Simulation summary

PET-OMAD-S (machine-learned potential) predicts that Cd4ZnSe3S2 in Cm, no. 8 has an incompressibility of 56 GPa. GGA-PBE gives V substituting for Ti in Ti2CGe MAX phase in P63/mmc (1 in 16) a lattice constant a of 3.080 Å, a unit-cell edge length c of 12.97 Å, a ⟨d⟩ from the doped site to its 3 NNs of 2.063 Å and an atomic volume change ΔΩ/Ω0 of -0.890 %.